{"compound": "TiO2 anatase", "system": "(112) film, -2% epitaxial strain, C2/c phase, ideal anatase axes, a ≤ b", "method": "r2SCAN+rVV10", "remark": "this method missed its lab check; r2SCAN+rVV10 missed a lab check of how strain shifts anatase's soft mode", "soft-mode frequency along a [cm-1]": 240, "soft-mode frequency along b [cm-1]": 240, "soft-mode frequency along c [cm-1]": 351, "soft-mode share of the ionic permittivity along a": 0.44, "soft-mode share of the ionic permittivity along b": 0.44, "soft-mode share of the ionic permittivity along c": 0.96}
{"compound": "amorphous In-Ga-Zn oxide (In:Ga:Zn = 2:1:3)", "system": "O atom (bonded to 1 In and 3 Zn; 3.35 Å from the defect) at interstitial H (charge +1; as a hydroxyl; nearest metals Zn at 2.3 Å, In at 2.3 Å, Zn at 2.4 Å, Ga at 2.7 Å and Zn at 3.0 Å)", "method": "HSE06 on r2SCAN geometries", "remark": "such values missed their lab check; a learned potential made the glass", "quadrupole coupling C_Q of ¹⁷O [MHz]": -1.67}
{"compound": "α-quartz SiO2", "space_group": "P3221", "system": "B on Si's site next to interstitial Na, charge +1, C1 symmetry, local vibrational mode: the 4th highest of 4, in a phonon gap", "method": "DFT (r2SCAN)", "remark": "may lie within the host's longitudinal optical band", "share of the mode's kinetic energy (on a nearby Si, the 3rd highest in share of 3 such)": 0.07, "share of the mode's kinetic energy (on a nearby O)": 0.03}
{"compound": "Si(111) with one H on each top Si atom", "system": "etch step Br2(g) → Br (on a further H) + Br (on a further Si), with the surface's Si-Si and Si-H parted, which frees HBr (the first reaction of Br2 near the Si-Si back bond of (*Si)2SiBr2; once the site has reacted with 1 HBr), surface unit cell of 1.15 nm²", "method": "transition-state theory on rev-vdW-DF2//r2SCAN+rVV10", "remark": "r2SCAN+rVV10 missed its lab check on barriers; another bond may react more easily", "log10 of the rate of crossing the barrier in s⁻¹ (from the gas at 1 Torr, per free site, 25 °C)": -4.1, "log10 of the rate of crossing the barrier in s⁻¹ (from the gas at 1 Torr, per free site, 250 °C)": -1.6, "log10 of the rate of crossing the barrier in s⁻¹ (from the gas at 1 Torr, per free site, 600 °C)": -0.1, "log10 of the rate constant of crossing the barrier in s⁻¹ (from the adsorbed state, 25 °C)": -0.1, "log10 of the rate constant of crossing the barrier in s⁻¹ (from the adsorbed state, 250 °C)": 5.1, "log10 of the rate constant of crossing the barrier in s⁻¹ (from the adsorbed state, 600 °C)": 7.9}
{"compound": "Li/Sc co-substituted wurtzite ZnO with cation-site fractions of 16.7% Li and 16.7% Sc", "system": "unstressed, disorder represented by a single Zn32Li8Sc8O48 quasirandom cell", "method": "DFT (PBEsol)", "remark": "the same calculation in r2SCAN+rVV10 missed its lab check", "optical permittivity perpendicular to c": 4.34, "optical permittivity along c": 4.44}
{"compound": "the gas-phase dissociation InH2(OMe) → InH2 + OCH3", "method": "PBE0-D3(BJ)//ωB97X-D3(BJ)", "remark": "not checked against measurements", "bond dissociation energy at 0 K [eV]": 3.12}
{"compound": "O vacancy near the monoclinic-HfO2(001)/amorphous-SiO2 interface", "system": "2.2 Å into the amorphous SiO2 from interface 1, total charge 0, reaction: Si-Si + H2O → Si-OH + H-Si", "method": "hybrid DFT (HSE06)", "remark": "one path at one site in one model; a route with other bond changes is lower; an end point may not be fully relaxed; not checked against measurements", "forward barrier [eV]": 1.59, "reverse barrier [eV]": 2.54}
{"compound": "N(CH3)3 on Al/Sc-terminated Al3Sc(111)", "method": "rev-vdW-DF2", "remark": "this method missed its lab check", "adsorption energy (negative if bound) [eV]": -1.02, "formation energy (against CH4(g), NH3(g) and H2(g)) [eV]": 1.60}
{"compound": "the transition state for diffusion of H into the Cu(100) surface", "system": "1.7 H atoms/nm², between its most stable site up to 2.15 Å deep and that 2.15 to 4.3 Å deep", "method": "rev-vdW-DF2", "vibrational frequency of H in the fixed host (lower of two modes across the path) [cm⁻¹]": 1332, "vibrational frequency of H in the fixed host (higher of two modes across the path) [cm⁻¹]": 1455}
{"compound": "Mo", "space_group": "Im-3m, no. 229", "system": "substitutional Sn on the Mo site at the maximum of the generalized stacking fault energy (GSFE) curve for 1/2[1-11] slip on the (110) plane", "method": "PBEsol on r2SCAN geometries", "remark": "not checked against measurements", "segregation energy (on the site nearest the fault plane, negative if bound) [eV]": -0.699}
{"compound": "amorphous 1:1:2 indium-gallium-zinc oxide", "system": "O atom (bonded to 1 In and 3 Zn at 1.88 to 2.38 Å), no defects, quench #6", "method": "DFT (r2SCAN)", "remark": "such values missed their lab check; a learned potential made the glass", "quadrupole coupling C_Q of ¹⁷O [MHz]": 1.11, "field-gradient asymmetry η": 0.26}
{"compound": "Sn–Tl pair (neutral atoms, isolated)", "system": "lowest electronic state found, positive when Tl carries the partial positive charge", "method": "scalar-relativistic r2SCAN", "dipole moment (0.9 Å apart) [D]": -1.58, "dipole moment (1 Å apart) [D]": -1.76, "dipole moment (1.1 Å apart) [D]": -0.45, "dipole moment (1.2 Å apart) [D]": -0.20, "dipole moment (1.3 Å apart) [D]": -0.01, "dipole moment (1.4 Å apart) [D]": 0.26}
{"compound": "gas-phase bond cleavage in SbH2Br⁻ yielding SbHBr + H⁻", "method": "ωB97M-V//ωB97X-D3(BJ)", "remark": "not checked against measurements", "dissociation energy at 0 K [eV]": 3.04}
{"compound": "w-AlN", "system": "In substitutional on Al, neutral, defect concentration 1 × 10²⁰ cm⁻³", "method": "r2SCAN + T-matrix and Boltzmann transport", "remark": "this method missed its lab check", "mean phonon-defect scattering rate from the force-constant change alone (2 THz) [ns⁻¹]": 0.077, "mean phonon-defect scattering rate from the force-constant change alone (3 THz) [ns⁻¹]": 0.49, "mean phonon-defect scattering rate from the force-constant change alone (4 THz) [ns⁻¹]": 2.1, "mean phonon-defect scattering rate from the force-constant change alone (6 THz) [ns⁻¹]": 39, "mean phonon-defect scattering rate from the force-constant change alone (8 THz) [ns⁻¹]": 61, "mean phonon-defect scattering rate from the force-constant change alone (12 THz) [ns⁻¹]": 21}
{"compound": "the reaction SiI2CH3* → CH3* + SiI2* on Si-terminated C49-TiSi2(021) (axes a < c < b)", "method": "harmonic transition-state theory on optB88-vdW//rev-vdW-DF2", "remark": "the same calculation in rev-vdW-DF2 missed its lab check on barriers; further bonds break past the saddle", "log10 of the forward rate constant in s⁻¹ (200 °C)": -4.4, "log10 of the forward rate constant in s⁻¹ (300 °C)": -1.4, "log10 of the forward rate constant in s⁻¹ (400 °C)": 0.7}
{"compound": "pristine NiAl (110) facet", "system": "C atom (bonded to 2 O and C, and to Ni of the surface) of intact adsorbed CF3COOH, θ = 1.08 nm⁻²", "method": "PBEsol ΔSCF on r2SCAN+rVV10 geometries", "remark": "its lab check passed, but had no case like this", "core-level C 1s binding energy (from the Fermi level, calibrated to one measured line) [eV]": 286.77}
{"compound": "N2OSi2", "space_group": "Cmc21, no. 36", "system": "complex of a H interstitial defect and an O antisite on the N site, charge state 0", "method": "DFT (r2SCAN)", "remark": "such values missed their lab check", "initial-state O 1s binding-energy shift from the perfect crystal (one atom 1.3 Å from the defect's centre) [eV]": -0.13, "initial-state N 1s binding-energy shift from the perfect crystal (one atom 1.8 Å from the defect's centre) [eV]": -0.08, "initial-state N 1s binding-energy shift from the perfect crystal (one atom 1.9 Å from the defect's centre) [eV]": -0.03, "initial-state O 1s binding-energy shift from the perfect crystal (one atom 2.1 Å from the defect's centre) [eV]": 0.16, "initial-state N 1s binding-energy shift from the perfect crystal (one atom 3.2 Å from the defect's centre) [eV]": 0.07, "initial-state N 1s binding-energy shift from the perfect crystal (one atom 3.4 Å from the defect's centre) [eV]": 0.12}
{"compound": "GeSi3", "space_group": "P-4m2, no. 115", "system": "Al substitutional on Ge, ordered alloy, chemical potentials referenced to the elemental phases", "method": "r2SCAN with HSE06 band edges", "remark": "not checked against measurements", "formation energy with Fermi level in mid gap [eV]": 0.73, "most stable charge with Fermi level in mid gap [e]": -1}
{"compound": "AsIn", "space_group": "F-43m, no. 216", "system": "90° Shockley partial dislocation, Burgers vector 1/6⟨112⟩, line along ⟨110⟩, glide plane (111), core structure: glide set, with the single-period reconstruction, dipole array with cores 21 Å apart", "method": "DFT (r2SCAN)", "remark": "not checked against measurements", "shortest In-As bond (at the As core) [Å]": 2.59, "longest In-As bond (at the As core) [Å]": 2.78, "As-As bond length (at the As core) [Å]": 2.50}
{"compound": "the aqueous equilibrium [CoF4(H2O)2]⁻ + F⁻ ⇌ [CoF5(H2O)]²⁻ + H2O", "method": "DLPNO-CCSD(T)/CBS//B3LYP-D4 plus ωB97M-V/SMD solvation with no outer waters", "remark": "the same calculation in ωB97M-V/SMD missed its lab check; the method's mean absolute error on like measurements is 9.5 log units; a species may have a lower form", "log10 of the binding constant at 25 °C": 8.7}
{"compound": "reaction Ru(PhEt)(chd)* → Ru(PhEt)* + chd* on Ru(0001) precovered with 5.0 H per nm²", "system": "1.59 nm² cell, PhEt: ethylbenzene, chd: 1,3-cyclohexadiene", "method": "r2SCAN+rVV10//rev-vdW-DF2", "remark": "the same calculation in rev-vdW-DF2 missed its lab check on clean surfaces' barriers; the search may have missed a lower arrangement of the layer; no saddle, and the path may rise further", "energy of the proposed path's top above the adsorbed reactant [eV]": 3.14, "energy of the proposed path's top relative to the gas-phase reactant [eV]": 0.83}
{"compound": "amorphous InGaZnO4 of low density (5.24 g/cm³)", "system": "Ga atom (with a share of the trapped electrons; neighbours O at 1.85, 1.86 and 1.97 Å; nearest metal Ga at 2.67 Å; 1.67 Å from the defect) at an O vacancy (charge 0; the missing O was bonded to 2 Ga and 1 Zn; nearest metals Ga at 1.6 Å, Ga at 1.7 Å, Zn at 2.6 Å, Ga at 3.3 Å and Zn at 3.5 Å)", "method": "DFT (r2SCAN)", "remark": "not checked against measurements; a learned potential made the glass; with the core hole its sign may differ", "initial-state Ga 1s binding-energy shift (relative to its element's mean in the defect-free film) [eV]": 0.25, "initial-state Ga 1s binding-energy shift (relative to the same atom without the defect) [eV]": 0.29}
{"compound": "surface-bound HCl on aluminum-terminated θ-CuAl2(001)", "method": "optB88-vdW//rev-vdW-DF2", "remark": "the same calculation in rev-vdW-DF2 missed its lab check; some starts fell apart, so it may be short-lived", "adsorption energy (negative if bound) [eV]": -0.26}
{"compound": "HfO2(-111) (monoclinic, hydroxylated, 2.3 terminal OH nm⁻² + 2.3 bridging OH nm⁻²)", "system": "Hf atom (in C5H6HfO; bonded to O and 5 C, and to 3 O of the surface) of the adsorbed product of the step (O)2Hf(C5H5)(NMe2)* + H2O → (O)2Hf(C5H5)(OH)* + HNMe2 (earlier: HfCp(NMe2)3 binds at O-H and loses NMe2 as HNMe2, then the grafted group loses NMe2 as HNMe2 to another O-H), θ = 0.76 nm⁻²", "method": "r2SCAN ΔSCF on r2SCAN+rVV10 geometries", "remark": "its lab check passed, but had no case like this; the product may have lower forms; less sure for a transition metal in a compound", "core-level Hf 4f7/2 binding-energy shift (relative to the substrate's own line) [eV]": -0.16, "initial-state part of the Hf 4f7/2 shift (relative to the substrate's own line) [eV]": -0.22, "final-state (screening) part of the Hf 4f7/2 shift (relative to the substrate's own line) [eV]": 0.06}